First-principles data

crystal	symmetry	case	theory	result
Nb3W	#225	-	DFT (r2SCAN)	electronic DOS in a window of about ±0.2 eV centered on the Fermi energy 1.065 states/eV per atom; average Fermi velocity 6.072 10⁵ m/s; direction-averaged Drude plasma frequency 8.604 eV; directionally averaged resistivity–mean free path product 4.907 10⁻¹⁶ Ω m²
AgNNi3	#221	+3% biaxial strain in the (001) plane	TM	mean atomic volume 11.2 A^3/atom